GaN (wurtzite), Mg content 16.7% and Zr content 16.7% of cation sites (zero stress, single Ga32Mg8Zr8N48 SQS, lowest-energy unconstrained switching path found, 48 f.u. reversed) was studied in DFT (LDA) (remark: not checked against measurements), where its polarization switching barrier equals 89.1 meV per formula unit.
Within DFT (r2SCAN), Pca2₁ HfO2 ((111)-oriented layer strained biaxially by +3%, whole-crystal polarization flip in which oxygen goes through the planes of metal atoms, by way of Pbcm) (remark: not checked against measurements) is found to have a polarization switching barrier of 208.2 meV per formula unit and a Psp (half the switching charge along c) of 77.0 μC/cm2.
polar orthorhombic (Pca21) HfO2 with Te on 3.12% of the cation sites (stress-free, one quasi-random Hf31TeO64 cell, uniform polarization reversal through the tetragonal structure) was studied in r2SCAN+rVV10 (remark: not checked against measurements), where its polarization switching barrier equals 92.9 meV per formula unit, its E_reversed − E_initial (dopants fixed in place) equals 0.1 meV per formula unit and its Psp (half the switching charge along c) equals 51.8 μC/cm2.
wurtzite ZnO doped with In (4.17% of cation sites), charge-compensated by cation vacancies (2.08% of cation sites) (zero external stress, single Zn45In2O48 SQS cell, concerted ferroelectric switching via layered hexagonal geometry) was studied in DFT-PBEsol (remark: not checked against measurements), where its polarization switching barrier equals 98.3 meV per formula unit, its E_reversed − E_initial (dopants fixed in place) equals -1.0 meV per formula unit and its Psp (half the switching charge along c) equals 82.9 μC/cm2.
polar orthorhombic (Pca21) Hf0.5Zr0.5O2 with Ca on 6.25% of the cation sites and compensating vacancies on 3.12% of the O sites (stress-free, one quasi-random Hf15Zr15Ca2O62 cell, uniform polarization reversal through the tetragonal structure) was studied in DFT-PBEsol (remark: not checked against measurements; the tetragonal structure is distorted), where its polarization switching barrier equals 43.5 meV per formula unit, its E_reversed − E_initial (dopants fixed in place) equals 36.1 meV per formula unit and its Psp (half the switching charge along c) equals 44.4 μC/cm2.
Ta,N-codoped polar orthorhombic ZrO2 (Pca2₁) with Ta on 3.12% of cation sites and N on 1.56% of anion sites (zero external stress, single Zr31TaO63N SQS cell, concerted ferroelectric switching by O migration across the cation layers via Pbcm) was studied in r2SCAN+rVV10 (remark: not checked against measurements), where its polarization switching barrier equals 128.6 meV per formula unit, its E_reversed − E_initial (dopants fixed in place) equals 3.7 meV per formula unit and its Psp (half the switching charge along c) equals 66.4 μC/cm2.
Within r2SCAN+rVV10, wurtzite GaN doped with Hf (18.8% of cation sites), charge-compensated by cation vacancies (6.25% of cation sites) (zero external stress, single Ga36Hf9N48 SQS cell, concerted ferroelectric switching via layered hexagonal geometry) (remark: not checked against measurements) is found to have a polarization switching barrier of 237.0 meV per formula unit, an E_reversed − E_initial (dopants fixed in place) of -2.4 meV per formula unit and a Psp (half the switching charge along c) of 110.1 μC/cm2.
Pca2₁ ZrO2 ((001) film, -1% biaxial strain, lowest-barrier unconstrained switching path found, 32 f.u.) was studied in DFT (LDA) (remark: not checked against measurements), where its polarization switching barrier equals 31.7 meV per formula unit.
polar orthorhombic (Pca2_1) ZrO2, Ga on 3.12% of cation sites, Sc on 3.12% of cation sites, compensating O vacancies on 1.56% of O sites (zero external stress, single Zr30GaScO63 SQS cell, concerted ferroelectric switching by O migration across the cation layers via Pbcm) was studied in DFT-PBEsol (remark: not checked against measurements), where its polarization switching barrier equals 122.9 meV per formula unit, its E_reversed − E_initial (dopants fixed in place) equals 2.2 meV per formula unit and its Psp (half the switching charge along c) equals 67.5 μC/cm2.
La-doped polar orthorhombic Hf0.5Zr0.5O2 (Pca2₁) with La on 6.25% of cation sites and charge-compensating vacancies on 1.56% of O sites ((111) film, +2% biaxial strain, Hf15Zr15La2O63 SQS cell, homogeneous polarization switching via Pbcm with O crossing the cation planes) was studied in DFT-PBEsol (remark: not checked against measurements), where its polarization switching barrier equals 145.7 meV per formula unit, its E_reversed − E_initial (dopants fixed in place) equals -1.1 meV per formula unit and its Psp (half the switching charge along c) equals 69.3 μC/cm2.
Within DFT (r2SCAN), B-substituted wurtzite GaN (25% cation-site substitution) (zero stress, single Ga36B12N48 SQS, lowest-energy unconstrained switching path found, 48 f.u. reversed) (remark: not checked against measurements) is found to have a polarization switching barrier of 81.8 meV per formula unit.
polar orthorhombic (Pca21) HfO2 with uncompensated vacancies on 6.25% of the O sites (stress-free, Hf32O60 cell, uniform polarization reversal with oxygen crossing the cation planes, through Pbcm) was studied in r2SCAN+rVV10 (remark: not checked against measurements), where its polarization switching barrier equals 114.7 meV per formula unit, its E_reversed − E_initial (dopants fixed in place) equals 0.0 meV per formula unit and its Psp (half the switching charge along c) equals 65.7 μC/cm2.
Al0.75Sc0.25N (wurtzite), Zn content 2.08% and Si content 2.08% of cation sites (zero stress, single Al34Sc12SiZnN48 SQS, lowest-energy unconstrained switching path found, 48 f.u. reversed) was studied in DFT (LDA) (remark: not checked against measurements), where its polarization switching barrier equals 73.7 meV per formula unit.
Within DFT (r2SCAN), In-substituted wurtzite Ga0.75Sc0.25N (16.7% cation-site substitution) (zero external stress, single Ga28Sc12In8N48 SQS cell, concerted ferroelectric switching via layered hexagonal geometry) (remark: not checked against measurements) is found to have a polarization switching barrier of 253.8 meV per formula unit, an E_reversed − E_initial (dopants fixed in place) of 1.5 meV per formula unit and a Psp (half the switching charge along c) of 117.1 μC/cm2.
polar orthorhombic (Pca2_1) Hf0.5Zr0.5O2, Al on 6.25% of cation sites, Ce on 3.12% of cation sites, compensating O vacancies on 1.56% of O sites (fully relaxed, one Zr15Hf14Al2CeO63 SQS, uniform switching through the tetragonal P4_2/nmc structure) was studied in DFT (LDA) (remark: not checked against measurements; the tetragonal structure is distorted), where its polarization switching barrier equals 39.8 meV per formula unit, its E_reversed − E_initial (dopants fixed in place) equals 17.9 meV per formula unit and its Psp (half the switching charge along c) equals 48.7 μC/cm2.
polar orthorhombic (Pca21) ZrO2 with Ba on 3.12% of the cation sites and compensating vacancies on 1.56% of the O sites ((001) film at +3% biaxial strain, one quasi-random Zr31BaO63 cell, lowest unconstrained path found for polarization reversal in 32 formula units) was studied in DFT (LDA) (remark: not checked against measurements), where its polarization switching barrier equals 31.7 meV per formula unit.
Within DFT-PBEsol, B-substituted wurtzite AlN (4.17% cation-site substitution) ((0001)-oriented film at 0% epitaxial strain, biaxial, one Al46B2N48 special quasirandom structure, uniform switching through the hexagonal layered (h-BN-type) phase) (remark: not checked against measurements) is found to have a polarization switching barrier of 393.8 meV per formula unit and an E_reversed − E_initial (dopants fixed in place) of 0.0 meV per formula unit.
B-substituted wurtzite Al0.67Sc0.33N (8.33% cation-site substitution) ((0001)-oriented film at -1% biaxial strain, single Al28Sc16B4N48 special quasirandom structure, lowest unconstrained polarization-switching path found for 48 formula units) was studied in DFT (r2SCAN) (remark: not checked against measurements), where its polarization switching barrier equals 48.9 meV per formula unit.
Within DFT (LDA), Ge-doped, O-deficient polar orthorhombic Pca2_1 Hf0.5Zr0.5O2 with Ge on 3.12% of cation sites and uncompensated vacancies on 1.56% of O sites (zero external stress, single Zr16Hf15GeO63 SQS cell, concerted ferroelectric switching by O migration across the cation layers via Pbcm) (remark: not checked against measurements) is found to have a polarization switching barrier of 140.1 meV per formula unit, an E_reversed − E_initial (dopants fixed in place) of 1.0 meV per formula unit and a Psp (half the switching charge along c) of 68.1 μC/cm2.
Within DFT (r2SCAN), In,Ta-codoped polar orthorhombic ZrO2 (Pca2₁) with 3.12% In and 3.12% Ta on the cation sites (zero stress, single Zr30InTaO64 SQS cell, homogeneous polarization switching with polar and spacer layers interchanged) (remark: not checked against measurements; another path to the same state is lower) is found to have a polarization switching barrier of 66.6 meV per formula unit.
B-substituted wurtzite Al0.75Sc0.25N (8.33% cation-site substitution) ((0001)-oriented film at +2% epitaxial strain, biaxial, one Al32Sc12B4N48 special quasirandom structure, uniform switching through the hexagonal layered (h-BN-type) phase) was studied in DFT-PBEsol (remark: not checked against measurements), where its polarization switching barrier equals 108.9 meV per formula unit and its E_reversed − E_initial (dopants fixed in place) equals 5.4 meV per formula unit.
AlN (wurtzite), Ca content 8.33% and Si content 8.33% of cation sites (zero external stress, single Al40Ca4Si4N48 SQS cell, concerted ferroelectric switching via layered hexagonal geometry) was studied in DFT (r2SCAN) (remark: not checked against measurements), where its polarization switching barrier equals 258.5 meV per formula unit, its E_reversed − E_initial (dopants fixed in place) equals 1.9 meV per formula unit and its Psp (half the switching charge along c) equals 132.6 μC/cm2.
Mg-doped polar orthorhombic ZrO2 (Pca2₁) with Mg on 3.12% of cation sites and charge-compensating vacancies on 1.56% of O sites (film orientation (001), biaxial strain -1%, one Zr31MgO63 SQS, switching path: uniform, polar ↔ spacer layer swap) was studied in r2SCAN+rVV10 (remark: not checked against measurements), where its polarization switching barrier equals 44.4 meV per formula unit, its E_reversed − E_initial (dopants fixed in place) equals 22.1 meV per formula unit and its Psp (half the switching charge along c) equals 53.0 μC/cm2.
Mg-substituted wurtzite ZnO (66.7% cation-site substitution) ((0001)-oriented film at -1% epitaxial strain, biaxial, one Mg32Zn16O48 special quasirandom structure, uniform switching through the hexagonal layered (h-BN-type) phase) was studied in HSE06 on r2SCAN+rVV10 geometries (remark: not checked against measurements), where its polarization switching barrier equals 232.7 meV per formula unit.
Within DFT (r2SCAN), AlN (wurtzite), Ca content 16.7% and Ta content 8.33% of cation sites (zero external stress, single Al36Ca8Ta4N48 SQS cell, concerted ferroelectric switching via layered hexagonal geometry) (remark: not checked against measurements) is found to have a polarization switching barrier of 215.8 meV per formula unit, an E_reversed − E_initial (dopants fixed in place) of 19.7 meV per formula unit and a Psp (half the switching charge along c) of 122.4 μC/cm2.
Within DFT (LDA), GaN (wurtzite), Sr content 8.33% and Ti content 8.33% of cation sites (zero stress, single Ga40Sr4Ti4N48 SQS, lowest-energy unconstrained switching path found, 48 f.u. reversed) (remark: not checked against measurements; may be too low) is found to have a polarization switching barrier of 86.9 meV per formula unit.
Within DFT (r2SCAN), Sn-doped, O-deficient polar orthorhombic Pca2_1 Hf0.5Zr0.5O2 with Sn on 6.25% of cation sites and uncompensated vacancies on 1.56% of O sites (zero stress, single Hf15Zr15Sn2O63 SQS, lowest-energy unconstrained switching path found, 32 f.u. reversed) (remark: not checked against measurements; may be too low; the saddle is unconfirmed; a path that begins at a vacancy wasn't tried) is found to have a polarization switching barrier of 45.9 meV per formula unit.
Cd-doped polar orthorhombic HfO2 (Pca2₁) with Cd on 6.25% of cation sites and charge-compensating vacancies on 3.12% of O sites (fully relaxed, one Hf30Cd2O62 SQS, uniform switching through the tetragonal P4_2/nmc structure) was studied in HSE06 on r2SCAN+rVV10 geometries (remark: not checked against measurements; the tetragonal structure is distorted), where its polarization switching barrier equals 52.1 meV per formula unit.
Within r2SCAN+rVV10, polar orthorhombic (Pca21) ZrO2 with Lu on 3.12% of the cation sites and Ta on 3.12% of the cation sites (stress-free, one quasi-random Zr30LuTaO64 cell, uniform polarization reversal through the tetragonal structure) (remark: not checked against measurements) is found to have a polarization switching barrier of 41.1 meV per formula unit, an E_reversed − E_initial (dopants fixed in place) of -1.3 meV per formula unit and a Psp (half the switching charge along c) of 53.5 μC/cm2.
GaN (wurtzite), Ca content 25% and Zr content 25% of cation sites (zero external stress, single Ga24Ca12Zr12N48 SQS cell, concerted ferroelectric switching via layered hexagonal geometry) was studied in DFT (LDA) (remark: not checked against measurements), where its polarization switching barrier equals 103.5 meV per formula unit, its E_reversed − E_initial (dopants fixed in place) equals -7.0 meV per formula unit and its Psp (half the switching charge along c) equals 95.3 μC/cm2.
Within DFT (r2SCAN), polar orthorhombic Hf0.5Zr0.5O2 with Ce substituting for 3.12% of the cations (zero external stress, single Zr16Hf15CeO64 SQS cell, concerted ferroelectric switching by O migration across the cation layers via Pbcm) (remark: not checked against measurements) is found to have a polarization switching barrier of 159.5 meV per formula unit, an E_reversed − E_initial (dopants fixed in place) of 0.0 meV per formula unit and a Psp (half the switching charge along c) of 69.2 μC/cm2.
Within DFT-PBEsol, Gd-substituted wurtzite AlN (8.33% cation-site substitution) ((0001)-oriented film at +2% epitaxial strain, biaxial, one Al44Gd4N48 special quasirandom structure, uniform switching through the hexagonal layered (h-BN-type) phase) (remark: not checked against measurements) is found to have a polarization switching barrier of 249.6 meV per formula unit and an E_reversed − E_initial (dopants fixed in place) of 0.5 meV per formula unit.